Calculated properties

We ran MACE-MPA-0 (machine-learned potential) on In at the Cd position (In<sub>Cd</sub>) (site 3 of 3) in Rb<sub>2</sub>Cd<sub>5</sub>As<sub>4</sub> (space group Cmcm) (on 1 of 20 sublattice sites) and found that its energy of substitution is 0.1 eV. When a neutral Ag vacancy (V<sub>Ag</sub>) (next to 9 Ag and 3 Cu) in Ag<sub>2</sub>CuAl<sub>2</sub> (space group R3m) (pure-element reservoirs, 35-atom supercell) is calculated with HSE06 (remark: doubtful: it includes the strain energy of another functional's geometry), the formation enthalpy is 0.9 eV.